When the C₁₂H₈FeN₁₀(20-1) surface (C2/m) (H-terminated, with H (out of NH), C, C (out of CH), H, half a layer of C, C, H (out of CH), N, N, N (out of NH), 2 C, 2 N and Fe beneath, from the bulk band edges) is calculated with r2SCAN+rVV10, the CBM depth below vacuum is 1.7 eV.
When the Co1 Li2 S4 Sn1(011) surface (Pc) (terminated by 0.5 Li (out of LiS), with S beneath, from the bulk band edges) is calculated with HSE06, the CBM depth below vacuum is 3.5 eV.